We ran GGA-PBEsol on a neutral vacant C site (VC) (next to 3 Hf and 3 Ta) in Hf$_{2}$TaC$_{3}$ (P-3m1) (24-atom supercell, referenced to the pure elements) and found that its formation enthalpy is 1.32 eV.

We ran MACE-MPA-0 (machine-learned potential) on a neutral vacant C site (VC) (next to 3 Nb and 3 Ti) in NbTi$_{3}$C$_{4}$ (R-3m) (32-atom supercell, referenced to the pure elements) and found that its formation enthalpy is 0.55 eV.

When the neutral C self-interstitial (C$_{\mathrm{i}}$) in YLuB$_{4}$C$_{4}$ (P4/m) (40-atom supercell, referenced to the pure elements) is calculated with SevenNet-l3i5 (machine-learned potential), the formation enthalpy is 3.22 eV.

When a neutral vacant C site (VC) in TiNbC$_{2}$ (R-3m) (28-atom supercell, referenced to the pure elements) is calculated with r²SCAN, the formation enthalpy is 0.55 eV.

When a neutral Ta-on-Nb antisite (TaNb) in Li$_{2}$TaNbO$_{6}$ (R3) (40-atom supercell, referenced to the pure elements) is calculated with SevenNet-l3i5 (machine-learned potential), the formation enthalpy is -1.18 eV.

We ran DFT-LDA on a neutral P-on-Ga antisite (PGa) (site 2 of 6) in Ga$_{6}$Al$_{2}$P$_{7}$As (P3m1) (48-atom supercell, referenced to the pure elements) (remark: doubtful: it includes the strain energy of another functional's geometry) and found that its formation enthalpy is 2.49 eV.

When a neutral Mo-on-Ta antisite (MoTa) in TaMoSe$_{2}$Te$_{2}$ (P-6m2) (24-atom supercell, referenced to the pure elements) is calculated with rev-vdW-DF2, the formation enthalpy is -0.16 eV.

We ran GGA-PBE on a neutral vacant Y site (VY) in Be$_{2}$YNbSi$_{2}$ (P-3m1) (24-atom supercell, referenced to the pure elements) and found that its formation enthalpy is 4.79 eV.

When a neutral Sb-on-In antisite (SbIn) (site 4 of 4) in In$_{6}$SbAs$_{4}$P (Cm) (36-atom supercell, referenced to the pure elements) is calculated with r²SCAN (remark: doubtful: it includes the strain energy of another functional's geometry), the formation enthalpy is 1.93 eV.

We ran GGA-PBEsol on a neutral vacant Pt site (VPt) in CoPt$_{2}$Cu (Pmmm) (32-atom supercell, referenced to the pure elements) and found that its formation enthalpy is 2.12 eV.

When a neutral Ta-on-Hf antisite in HfTaSi (Pnma) (24-atom cell, from the pure elements) is calculated with SCAN (remark: doubtful: it includes the strain energy of another functional's geometry), the formation enthalpy is 0.47 eV.

When the neutral H interstitial (H$_{\mathrm{i}}$) in cubic Laves phase SrPd$_{2}$ (24-atom supercell, Pd-rich conditions) is calculated with GGA-PBE (remark: doubtful: it includes the strain energy of another functional's geometry), the formation enthalpy is 0.17 eV.

We ran MACE-MPA-0 (machine-learned potential) on a neutral La vacancy in LaRh3B2 (P6/mmm) (36-atom cell, from the pure elements) and found that its formation enthalpy is 1.45 eV.

When a neutral La interstitial in LaFeSi (P4/nmm) (24-atom cell, from the pure elements) is calculated with r²SCAN, the formation enthalpy is 2.47 eV.

We ran PET-OMAD-S (machine-learned potential) on the neutral H interstitial (H$_{\mathrm{i}}$) in Hg$_{3}$SeTe$_{2}$ (P3m1) (24-atom supercell, referenced to the pure elements) and found that its formation enthalpy is 0.37 eV.

We ran GGA-PBE on a neutral Sb-on-Te antisite (site 2 of 2) in a sheet of Sb3GaSe4Te2 (20-atom cell, from the pure elements) and found that its formation enthalpy is 1.05 eV.

When a neutral Nb-on-Ta antisite (NbTa) in K$_{3}$Ta$_{2}$NbO$_{9}$ (P4/mmm) (30-atom supercell, referenced to the pure elements) is calculated with GGA-PBE (remark: doubtful: it includes the strain energy of another functional's geometry), the formation enthalpy is 0.77 eV.

We ran GGA-PBE on a neutral vacant Si site (VSi) (site 2 of 3) in TaSi$_{3}$C$_{4}$ (P3m1) (32-atom supercell, referenced to the pure elements) (remark: doubtful: it includes the strain energy of another functional's geometry) and found that its formation enthalpy is 4.94 eV.

We ran r2SCAN+D4 on the neutral Cu interstitial (Cu$_{\mathrm{i}}$) in Ga$_{2}$AlN$_{3}$ (Cm) (36-atom supercell, referenced to the pure elements) (remark: doubtful: it includes the strain energy of another functional's geometry) and found that its formation enthalpy is 6.49 eV.

When a neutral vacant Sb site (VSb) (site 1 of 2) in SnGeSb$_{2}$Te$_{5}$ (Cm) (36-atom supercell, referenced to the pure elements) is calculated with r2SCAN+SOC (remark: doubtful: it includes the strain energy of another functional's geometry), the formation enthalpy is 0.80 eV.

We ran GGA-PBEsol on a neutral vacant Cd site (VCd) in ZnCdSe$_{2}$ (R3m) (28-atom supercell, referenced to the pure elements) and found that its formation enthalpy is 2.94 eV.

When a neutral Nb-on-Mo antisite (NbMo) (site 1 of 2) in NbWMo$_{2}$S$_{8}$ (Pmm2) (24-atom supercell, referenced to the pure elements) is calculated with PBE+D3(BJ), the formation enthalpy is -0.43 eV.

We ran GGA-PBE on a neutral vacant Si site (VSi) (site 6 of 9) in GeSi$_{9}$ (R3m) (40-atom supercell, Ge-rich conditions) (remark: doubtful: it includes the strain energy of another functional's geometry) and found that its formation enthalpy is 3.07 eV.

We ran PBE+D3(BJ) on a neutral vacant W site (VW) (site 1 of 3) in W$_{3}$MoSSe$_{7}$ (P3m1) (36-atom supercell, referenced to the pure elements) and found that its formation enthalpy is 4.87 eV.

When a neutral Ga vacancy in zinc-blende GaSb (F-43m) (32-atom cell, Sb-rich) is calculated with PBEsol+D3(BJ) (remark: doubtful: it includes the strain energy of another functional's geometry), the formation enthalpy is 1.96 eV.

When the neutral H interstitial (H$_{\mathrm{i}}$) in Sn$_{2}$Ge$_{5}$Si$_{5}$ (Pm) (24-atom supercell, referenced to the pure elements) is calculated with MACE-MPA-0 (machine-learned potential), the formation enthalpy is 0.92 eV.

When a neutral Li-on-C antisite (LiC) in LiC (Immm) (32-atom supercell, C-rich conditions) is calculated with GGA-PBE, the formation enthalpy is 4.04 eV.

When a neutral vacant Fe site (VFe) in FeCo$_{4}$ (I4/mmm) (25-atom supercell, Co-rich conditions) is calculated with MACE-MPA-0 (machine-learned potential), the formation enthalpy is 1.85 eV.

We ran GGA-PBEsol on a neutral vacant Ge site (VGe) in GeSiC$_{2}$ (R3m) (28-atom supercell, referenced to the pure elements) (remark: doubtful: it includes the strain energy of another functional's geometry) and found that its formation enthalpy is 4.38 eV.

We ran PBEsol+D3 on a neutral vacant S site (VS) (next to 3 Al and 1 Ga) in GaAlS$_{3}$ (C2/m) (30-atom supercell, referenced to the pure elements) (remark: doubtful: it includes the strain energy of another functional's geometry) and found that its formation enthalpy is 3.09 eV.

When a neutral Si-on-Ti antisite (SiTi) in TiNiSi$_{2}$ (P4/mmm) (32-atom supercell, referenced to the pure elements) is calculated with GGA-PBE (remark: doubtful: it includes the strain energy of another functional's geometry), the formation enthalpy is 3.32 eV.

When a neutral vacant Sn site (VSn) in GeSiCSn (P3m1) (36-atom supercell, referenced to the pure elements) is calculated with GGA-PBEsol, the formation enthalpy is 3.28 eV.